1. slab of Si0.5Ge0.5(100)-(2×1) with each dimer atom capped by a single H and HF subsequently added at an areal density of 1.6 nm⁻², recoil ejection of SiF2 from the surface, kick along the outward normal to the group SiF2 as a whole, which has 1 Si-Si and 1 Si-Ge bonds to the surface and whose Si lies 1.45 Å below the highest atom, 1.22 nm² cell at 0 K, one trajectory after a recoil of 4.909 eV: r2SCAN molecular dynamics z(464.8 fs) − z(0) for SiF2 3.50 Å
2. α-quartz SiO2(0001) with 9.7 F per nm², recoil ejection of SiF2 from the surface, kick along the outward normal to the group SiF2 as a whole, which has 2 Si-O bonds to the surface and whose Si lies 1.29 Å below the highest atom, 1.44 nm² cell at 0 K, one trajectory after a recoil of 17.83 eV: r2SCAN molecular dynamics (remark: may be off, as the trajectory didn't conserve energy well) z(235.35 fs) − z(0) for SiF2 3.50 Å, z(295.35 fs) − z(0) for SiF2 4.00 Å, z(361.56 fs) − z(0) for SiF2 4.52 Å